compound; space group; system; functional; remark; result
zinc blende gallium monoarsenide; -; B(Ga)-Sn(Ga) complex, charge +1, Cs symmetry, local vibrational mode: the highest of 3; DFT (r2SCAN); -; isotopic shift Δν in the harmonic approximation (¹⁰B relative to ¹¹B at the B atom of the defect) 22.8 cm^-1
Al₃O₃N in non-crystalline form; -; one Ne atom, at the bottleneck of one simulation cell, centered 1.84 Å from the nearest atom of the unperturbed glass, shortest guest–host contact Ne···Al 2.04 Å; transition-state theory on r2SCAN+rVV10; "not checked against measurements; a learned potential made the glass; bonds of the glass change; what the saddle joins is unconfirmed; the barrier is only a lower bound for its path; uncertain by an order of magnitude or more; a real film may be far more permeable"; "decimal logarithm of the permeability P (mol m⁻¹ s⁻¹ Pa⁻¹) of that simulation cell in the dilute-gas limit at 25 °C -64.4; decimal logarithm of the permeability P (mol m⁻¹ s⁻¹ Pa⁻¹) of that simulation cell in the dilute-gas limit at 200 °C -45.8; decimal logarithm of the permeability P (mol m⁻¹ s⁻¹ Pa⁻¹) of that simulation cell in the dilute-gas limit at 400 °C -36.4"
amorphous oxide of In and Ga in the atomic ratio 1:2; -; "Ga atom (with a share of the trapped electrons; neighbours O at 1.88, 1.88 and 1.89 Å; nearest metal In at 2.61 Å; 3.06 Å from the defect) at interstitial H (charge -1; as a hydroxyl; nearest metals Ga at 2.3 Å, In at 2.5 Å, In at 2.5 Å, In at 2.8 Å and Ga at 3.1 Å)"; HSE06 on r2SCAN geometries; "such values missed their lab check; a learned potential made the glass; metals trap two of the electrons, and in HSE06 such forms are almost never as stable as charge +1; includes a lasting rearrangement of the glass"; "C_Q (e²qQ/h) of ⁷¹Ga 28.5 MHz; asymmetry parameter η of the electric field gradient tensor 0.36"
fluorine-doped Ga₂O₃ in the α (R-3c) phase (F on 2.08% of O sites, 1.3×10²¹ F atoms per cm³); -; non-SOC calculation, ordered array of neutral impurities, host at its undoped r2SCAN lattice constants; DFT (r2SCAN); not checked against measurements; "band velocity renormalization v/v_undoped at the Fermi surface (corrected for Brillouin-zone folding) 1; band-unfolding weight on the Fermi surface 98 %; F-derived fraction of the band at the Fermi level E_F 0.8 %; site-projected band weight at the Fermi surface (replaced atom, before doping) 1.0 %"
gaseous GaF3(NCMe); -; name: (acetonitrile)trifluorogallium; binary-encounter-Bethe (BEB) theory on G0W0 levels//ωB97X-D3(BJ); this method missed its lab check; maximum total electron ionization cross section σ_max 12.2 Å²
scandium trialuminide (Al₃Sc); Pm-3m; Bᵢ-v(Sc) complex; RPBE; not checked against measurements; "E_f − E_f,min for B sites, Al-rich limit bounded by zero native defect formation energy 0.09 eV; E_f − E_f,min for B sites, Sc-rich limit bounded by zero native defect formation energy 2.32 eV; formation energy above that of the most favorable B site, for chemical potentials at the middle of their allowed range 1.21 eV"
MoBr₄* dissociation into MoBr₃* and Br* on the Si-terminated (112) surface of tetragonal MoSi₂ with 7.3 preadsorbed H atoms per nm²; -; A = 1.24 nm²; rev-vdW-DF2; "the surface itself rearranges; the layer rearranges into a higher form than its reference, and a lower one may exist"; "transition-state Mo–Br bond length for the bond being broken 3.35 angstrom; ν‡ (magnitude of the imaginary frequency, fixed slab) 43 cm^-1; net Bader charge on the adsorbate in the activated complex -1.15 e; ZPE(TS) − ZPE(reactant state) -0.01 eV"
interfacial Si dangling bond with two Si and one Ge neighbours at HfO₂/SiO₂ on Si₀.₇₅Ge₀.₂₅(001) coherently strained to Si; -; 0.4 Å into the Si0.75Ge0.25 from interface 1, the upper (001) face of Si0.75Ge0.25 against SiO2, total charge 0, reaction: Si-H + HF → Si-F + H2; r2SCAN+rVV10; "one path at one site in one model; not checked against measurements"; "E_a,fwd 2.22 eV; barrier height for the reverse reaction 2.46 eV; reaction energy, ΔE -0.25 eV"
monoclinic hafnium(IV) oxide; P2₁/c; S(O)-Ti(Hf) complex, charge -2, spin 1, on the O site with 3 Hf at a mean 2.08 Å, about C1 symmetry, nucleus: O with 3 Hf at 2.10 to 2.15 Å and 1 Ti at 2.22 Å, 2.22 Å from the atom with the most spin; r2SCAN on HSE06 geometries; in a test radical the isotropic part was over 25% off the all-electron value; "¹⁷O A_iso -0.99 MHz; ¹⁷O dipolar hyperfine coupling T (A∥ = a_iso + 2T) 1.22 MHz"
nitrogen substituting for oxygen near the interface of amorphous Al₂O₃ on amorphous InGaZn₄O₇; -; a-Al₂O₃ side, 5.2 Å from interface 1, site with 3 Al nearest neighbors; hybrid DFT (HSE06); "one site in one model; this method missed its lab check; includes rebonding"; ΔQ between the relaxed geometries of charge states +1 and -1 9.0 amu^½ Å
amorphous multicomponent oxide with In, Ga and Zn cations in a mole ratio of 2:3:1; -; "O atom (bonded to 2 In and 2 Zn; 3.98 Å from the defect) at an O vacancy holding one H (charge -1; as H on metal; the missing O was bonded to 1 In, 2 Ga and 1 Zn; nearest metals In at 1.6 Å, Ga at 2.0 Å, Ga at 2.1 Å, Zn at 2.7 Å and Ga at 3.5 Å)"; DFT (r2SCAN); "not checked against measurements; a learned potential made the glass; it may ionize in a larger cell; metals trap two of the electrons, and in HSE06 such forms are almost never as stable as charge +1; without the cell's charged background, about 0.2 eV higher per unit of positive charge; with the core hole its sign may differ"; "initial-state oxygen 1s core-electron binding energy minus its mean value in the film without defects 0.03 eV; defect-induced initial-state shift in the O 1s binding energy of the same atom 0.10 eV"
InGaZnO₄ (amorphous, low density, 5.24 g/cm³); -; "O atom (neighbours Ga at 1.92 Å (which has 3 O), Zn at 1.93 Å (3 O), Zn at 1.94 Å (4 O), Zn at 2.08 Å (4 O); 2.83 Å from the defect) at an O vacancy (charge 0; the missing O was bonded to 2 Ga and 1 Zn; nearest metals Ga at 1.5 Å, Ga at 1.6 Å, Zn at 1.9 Å, Zn at 3.1 Å and Ga at 3.7 Å)"; r2SCAN with a full core hole; "such values missed their lab check; a learned potential made the glass"; "O K-edge onset energy relative to that of the same atom in the defect-free cell -0.44 eV; shift in the center of gravity of the O K-edge absorption relative to the same atom without the defect -0.12 eV"